Calculated properties

Q: What does r2SCAN+rVV10 give for initially clean Ge(100)-p(2×2) with buckled dimers after adsorption of 1.6 S atoms per nm² (periodic surface cell, 1.28 nm² in area) (remark: a rebuilt layer, which a real surface needn't reach; this method missed its lab check on level shifts)?
A: The shift of the vacuum level from the unmodified surface (against the potential deep in the slab) is 0.09 eV.

Q: What does rev-vdW-DF2//r2SCAN+rVV10 give for initially bare rutile SnO2(110), after replacing 4.7 O per nm² by 2 F each (1.29 nm² cell) (remark: sensitive to the slab's thickness)?
A: The shift of the vacuum level from the unmodified surface (against the potential deep in the slab) is 1.61 eV.

Task: estimate the HSE06//r2SCAN+rVV10 result for the surface obtained by adsorbing 5.4 HCl per nm² on bare a-Al<sub>2</sub>O<sub>3</sub> (periodic surface cell, 1.11 nm² in area) (remark: a rebuilt layer, which a real surface needn't reach; one patch of a glass that a learned potential made).
Answer: shift of the vacuum level from the unmodified surface (against the potential deep in the slab) 0.81 eV

Q: What does RPBE//r2SCAN+rVV10 give for a rearranged configuration of a-Si<sub>3</sub>N<sub>4</sub> with surface NH<sub>2</sub> and NH after Br-for-NH<sub>2</sub> substitution at 0.9 nm⁻² (periodic surface cell, 1.16 nm² in area) (remark: one patch of a glass that a learned potential made; the starting surface has a lower form)?
A: The shift of the vacuum level from the unmodified surface (against the potential deep in the slab) is 0.23 eV.

Task: estimate the rev-vdW-DF2//r2SCAN+rVV10 result for Br/GaAs(110) with 8.9 Br atoms nm⁻² adsorbed on the originally clean surface (periodic surface cell, 1.35 nm² in area) (remark: a rebuilt layer, which a real surface needn't reach; r2SCAN+rVV10 missed its lab check on level shifts).
Answer: shift of the vacuum level from the unmodified surface (against the potential deep in the slab) 0.78 eV

Task: estimate the rev-vdW-DF2//r2SCAN+rVV10 result for pristine rutile GeO<sub>2</sub>(110) after adsorption of 5.6 HF/nm² (periodic surface cell, 1.07 nm² in area) (remark: sensitive to the slab's thickness).
Answer: shift of the vacuum level from the unmodified surface (against the potential deep in the slab) -0.19 eV

Task: estimate the HSE06//r2SCAN+rVV10 result for initially bare diamond(100), with symmetric dimers (2×1), after adsorbing 7.9 Cl per nm² (1.01 nm² cell) (remark: r2SCAN+rVV10 missed its lab check on level shifts; r2SCAN+rVV10's magnetism here may be an artefact).
Answer: shift of the vacuum level from the unmodified surface (against the potential deep in the slab) 0.18 eV

Task: estimate the r2SCAN+rVV10 result for GaN(0001) carrying 0.75 F per outermost Ga atom, with 2.9 N/nm² each replaced by 3 F (periodic surface cell, 1.05 nm² in area) (remark: a rebuilt layer, which a real surface needn't reach; the polar slab has an unscreened field).
Answer: shift of the vacuum level from the unmodified surface (against the potential deep in the slab) 0.24 eV

Task: estimate the r2SCAN+rVV10 result for OH-terminated Si(111) (one OH per top Si) with 0.9 OH per nm² replaced by F (periodic surface cell, 1.15 nm² in area) (remark: this method missed its lab check on level shifts).
Answer: shift of the vacuum level from the unmodified surface (against the potential deep in the slab) 0.21 eV

Q: What does RPBE//r2SCAN+rVV10 give for AlN(10-10), with one NH2 on each top Al and one H on each top N, after replacing 6.5 NH2 per nm² by Br (0.93 nm² cell)?
A: The shift of the vacuum level from the unmodified surface (against the potential deep in the slab) is 2.21 eV.

Q: What does RPBE//r2SCAN+rVV10 give for rearranged bare monoclinic ZrO<sub>2</sub>(001) after adsorption of 2.8 HBr/nm² (periodic surface cell, 1.07 nm² in area) (remark: a rebuilt layer, which a real surface needn't reach)?
A: The shift of the vacuum level from the unmodified surface (against the potential deep in the slab) is 0.14 eV.

Task: estimate the RPBE//r2SCAN+rVV10 result for initially bare rutile TiO2(110), after replacing 2.6 O per nm² by S (periodic surface cell, 1.15 nm² in area) (remark: sensitive to the slab's thickness).
Answer: shift of the vacuum level from the unmodified surface (against the potential deep in the slab) 0.30 eV